When BiSc3Nb4(PO4)8(SO4)4 [P1] is calculated with r2SCANh, the enthalpy of formation is -2.44 eV/atom.

We ran r2SCAN+D4 on HfTeSe4 [P2/m, no. 10] and found that its enthalpy of formation is -0.76 eV/atom.

When BiInS [C2/m, no. 12] is calculated with vdW-DF3-opt2, the enthalpy of formation is -0.33 eV/atom.

When GdIrIn [P-62m, no. 189] is calculated with DFT (r2SCAN), the enthalpy of formation is -0.77 eV/atom.

We ran r2SCAN+rVV10 on Cd5TeSe4 [Imm2, no. 44] and found that its enthalpy of formation is -0.68 eV/atom.

We ran DFT (r2SCAN) on Sr2Al3Ge [Cm, no. 8] and found that its enthalpy of formation is -0.35 eV/atom.

When Ag4In3Ga(SeO4)8 [C2/m] is calculated with r2SCANh, the enthalpy of formation is -0.89 eV/atom.

When BaSn2 [P-3m1, no. 164] is calculated with rev-vdW-DF2, the enthalpy of formation is -0.66 eV/atom.